Computed values

Task: estimate the LDA result for Al2PN [R3m].
Answer: wavenumber of the lowest-lying optical phonon at the Brillouin zone centre (negative if imaginary) 79.28 cm^-1